single Ru adatom on Cu(111) with Pt in a quarter of its top layer by transition-state theory on RPBE with r2SCAN+rVV10's prefactor (remark: not checked against measurements; the added element's arrangement is assumed) => surface-diffusion hop rate per path, lowest-barrier direction, 25 °C 2.4e+08 s⁻¹, surface-diffusion hop rate per path, lowest-barrier direction, 100 °C 1.5e+09 s⁻¹, surface-diffusion hop rate per path, lowest-barrier direction, 250 °C 1.2e+10 s⁻¹, surface-diffusion hop rate per path, lowest-barrier direction, 400 °C 3.7e+10 s⁻¹